DFT results

interstitial O solute at the symmetric tilt grain boundary of C11b MoSi2 with boundary plane (112) and tilt axis [1-10], one solute per 0.82 nm² of boundary area; RPBE (remark: not checked against measurements); E_seg at the most stable site, relative to a bulk MoSi2 interstitial site (negative = bound): -1.64 eV
O interstitial at the coincidence-site-lattice interface between tetragonal MoSi2(110) and N-terminated TiN(111), 1 solute per 0.71 nm², 4:9 surface unit cell match, twist angle 0.1°, TiN strain 0.9% and 0.6%; DFT (r2SCAN) (remark: not checked against measurements; an idealized interface, with no sites tried inside the TiN); E_seg at the most stable site, relative to a bulk MoSi2 interstitial site (negative = bound): -3.62 eV